Crystal  Space group  System  Functional  Remark  Result
rutile SnO2  P42/mnm  In on Sn's site, charge +1, spin 1, about C2v symmetry, nucleus: Sn with 6 O at 2.05 to 2.08 Å, 3.64 Å from the atom with the most spin, mean of 4 alike  HSE06 hybrid DFT  -  net spin within the atom's Voronoi cell -0.001 electrons
Ti on W's site in amorphous Ta40W35Si25  -  mean over sites  PBEsol on r2SCAN geometries  not checked against measurements; a learned potential made the glass; only 1 site gave a value; sites were chosen for an easy hop of the host's atom  solute–vacancy binding energy for an adjacent W vacancy (positive = attraction) -0.12 eV; vacancy exchange barrier with a neighboring W vacancy 2.05 eV; excess activation energy of vacancy-mediated hopping over W's own (hop barrier difference less vacancy binding) -0.56 eV
β-Si3N4  P63/m  P(i), charge +2, 1 unpaired electron, no free-carrier scattering, 1e20 defects/cm³  HSE06 (partly with r2SCAN force constants) + T-matrix and Boltzmann transport  the same calculation in r2SCAN missed its lab check on dopants that give free carriers; the defect's scattering is probably a little low; leaves out scattering by the defect's spin or reorientation; this method makes the pure crystal's conductivity far too high  mean phonon-defect scattering rate τ⁻¹ at a frequency of 2 THz 1.2 ns⁻¹; mean phonon-defect scattering rate τ⁻¹ at a frequency of 3 THz 17 ns⁻¹; mean phonon-defect scattering rate τ⁻¹ at a frequency of 4 THz 90 ns⁻¹; mean phonon-defect scattering rate τ⁻¹ at a frequency of 6 THz 75 ns⁻¹; mean phonon-defect scattering rate τ⁻¹ at a frequency of 8 THz 110 ns⁻¹; mean phonon-defect scattering rate τ⁻¹ at a frequency of 12 THz 100 ns⁻¹
ZrSiO4  I41/amd  F on O's site next to P on Si's site, in its lowest form at each charge  r2SCAN meta-GGA  the pair may not be bound; not checked against measurements  (+2/0) defect level above the top of the valence band 3.03 eV; pressure dependence of the (+2/0) level above EV, d(ET − EV)/dP 3 meV/GPa; d[EC − ε(+2/0)]/dP 25 meV/GPa